Calculated properties

We ran r2SCAN on an N dangling bond (backed by two Si) with added H near the interface of Si₃N₄ on the polar faces of Al₀.₂₅Ga₀.₇₅N (5.3 Å inside a-Si₃N₄, from interface 1, the metal face (0001) of Al₀.₂₅Ga₀.₇₅N against Si₃N₄) (remark: one site in one model; this method missed its lab check) and found that its length of the N-H bond, charge 0 is 1.024 angstrom, its nitrogen–hydrogen harmonic stretching wavenumber, charge state 0 is 3308 cm-1, its N-H stretching-mode wavenumber including anharmonicity, charge state 0 is 3098 cm-1, its harmonic N–deuterium stretch wavenumber, q = 0 is 2417 cm-1 and its anharmonic N-deuterium stretching vibrational frequency in the 0 charge state is 2306 cm-1.